Computed values

| Formula | Symmetry | Case | Theory | Remark | Result | experiment |
|---|---|---|---|---|---|---|
| InHfSc2C | P4/mmm, #123 | - | HSE06 | - | density of electronic states g(E) within roughly 0.2 eV on either side of the Fermi level 0.323 states/eV per atom; arithmetic mean of the Voigt and Reuss shear moduli 99.95 GPa; E_VRH 235.3 GPa; single-crystal elastic constant C11 251.2 GPa; single-crystal elastic constant C12 45.98 GPa; single-crystal elastic constant C13 48.83 GPa | - |
| Cs2H2S | C2/c, #15 | - | r²SCAN | - | density ρ 3.647 g cm⁻³; mean NN distance 2.330 Å; lattice constant a 10.13 Å; length of lattice vector b 5.747 Å; cell length c 10.04 Å; angle between the a and c axes of the conventional cell 110.9 deg | - |
| Ga4SrBa3Si4 | P-6m2, #187 | -1.5% strain applied along the [0001] axis | r²SCAN | - | min. optical phonon freq. at Γ (imag. as negative) -35.77 cm-1 | - |
| H4GeNCl3 | R3, #146 | at 2 GPa | PBEsol+D3(BJ) | - | mean atomic volume 14.5 Å³ per atom | - |
| AuFeSr2P2 | P-6m2, #187 | - | PBEsol | not the ground state | B_0 70 GPa | - |
| CdSrBaB2O6 | Cm, #8 | - | SevenNet-0 (machine-learned potential) | - | B_0 75 GPa | - |
| In6BP4As3 | R3m | - | PET-OMat-S (machine-learned potential) | - | B_0 58 GPa | - |
| RuTiLiAs | F-43m, #216 | - | PBEsol | - | single-crystal elastic constant C44 104.9 GPa; Poisson's ratio from the Hill-averaged bulk and shear moduli 0.309; longitudinal sound velocity v_l (polycrystalline) 6.002 km s⁻¹; transverse sound velocity v_t of the polycrystalline aggregate 3.158 km s⁻¹; Debye temperature from elastic constants 444.1 K | - |
| Tl2VF4 | I4/mmm, #139 | +0.8% (001) biaxial strain | PET-OMat-S (machine-learned potential) | - | min. optical phonon freq. at Γ (imag. as negative) 29.92 cm-1 | - |
| AlSiCN | P3m1, #156 | -1.5% (11-20) biaxial strain | HSE12s | - | computed smallest direct gap 5.631 eV | - |
| BeZn3S2Se2 | Cmm2 | - | PBEsol | - | mean atomic volume 19.3 Å³ per atom | - |
| Hf2Mg2AsP3 | Pm, #6 | - | r²SCAN | - | min. optical phonon freq. at Γ (imag. as negative) 64.58 cm-1 | - |
| Mg6TeS5 | Cm, #8 | - | TASK | doubtful | m_e* 0.43 m₀ | - |
| Li2CS3 | P21/m, #11 | - | rVV10 | - | transverse sound velocity v_t of the polycrystalline aggregate 2.608 km s⁻¹; Debye temperature from elastic constants 321.6 K | - |
| GaInAs2 | Pmn21, #31 | - | HISS | - | computed bandgap 0.97 eV | Ga0.5In0.5As (alloy, F-43m): band gap 0.72 eV (polycrystal, 300 K, direct, n = 5e16 to 2.5e18 cm-3, photoconductivity) |
| Co3Fe6SiGe2 | C2/m, #12 | - | LDA | doubtful: it includes the strain energy of another functional's geometry | formation enthalpy -0.13 eV per atom | - |